Computed values

When Hg5S3Te2 (I-4m2) (on the lattice of Cd5S3Te2) is calculated with HSE, the computed bandgap energy is 0.0 eV.